DFT results

Calculations on N at the fcc Ir Σ9 (221)[1-10] symmetric tilt GB (1 solute atom per 0.89 nm²) with r2SCAN (remark: not checked against measurements) yield a ΔE<sub>seg</sub>,FS from interstitial bulk Ir, minimum-energy site on either fracture surface, negative if bound of -3.46 eV.